First-principles data

According to LDA, a neutral vacant aluminum site (site 1 of 7) in WAl4 [P1, No. 1] (W-rich environment, 30 atoms per supercell) (remark: doubtful: it includes the strain energy of another functional's geometry) has a formation enthalpy of 3.01 eV.
At the PET-OMat-S+D3(BJ) (machine-learned potential) level, a neutral N vacancy in AlBNP [R3m] (28-atom cell, from the pure elements) shows a formation enthalpy of 4.67 eV.
At the SCAN level, a neutral Se vacancy in TlAlSSe [R3m] (28-atom cell, from the pure elements) (remark: doubtful: it includes the strain energy of another functional's geometry) shows a formation enthalpy of 1.82 eV.
According to GGA-PBEsol, a neutral vacant barium site in Ba2OS [R-3m, No. 166] (vs. pure elements, 28 atoms/cell) has a formation enthalpy of 6.33 eV.
At the PET-OMat-S (machine-learned potential) level, a neutral vacant niobium site in VNbSe4 [P-6m2, No. 187] (vs. pure elements, 24 atoms/cell) (remark: doubtful: it includes the strain energy of another functional's geometry) shows a formation enthalpy of 4.05 eV.
According to r2SCAN+D3(BJ), a neutral Hg vacancy in ZnHgSTe [P3m1] (36-atom cell, from the pure elements) (remark: doubtful: it includes the strain energy of another functional's geometry) has a formation enthalpy of 2.19 eV.
At the PET-OMat-S (machine-learned potential) level, a neutral native barium interstitial in cubic BaZrO3 (vs. pure elements, 40 atoms/cell) shows a formation enthalpy of 9.31 eV.
According to PBEsol+D3(BJ), a neutral vacant germanium site in Pb3C2Ge [P3m1, No. 156] (vs. pure elements, 24 atoms/cell) (remark: doubtful: it includes the strain energy of another functional's geometry) has a formation enthalpy of -0.87 eV.